Calculated properties

Mg3HgTeSe3 (space group Ima2) by SCAN (remark: doubtful: it includes the strain energy of another functional's geometry) → formation energy from the elements -1.02 eV atom⁻¹
MoWZr2S8 (space group No. 156) by PBEsol+DMFT → largest lasting magnetic moment of any d shell in the paramagnetic regime 0.000 μB, max. d-shell μ_inst 1.757 μB, mass enhancement factor 1.003